Calculated properties

| Formula | Symmetry | Method | Remark | Magnetization M [Bohr magnetons per atom] |
|---|---|---|---|---|
| BeMnO$_{2}$ | I$\bar{4}$2d, no. 122 | DD-r2SCANH | not the ground state | 1.2 |
| Cs3ReH6 | Fm-3m | SCAN+rVV10 | - | 0.2 |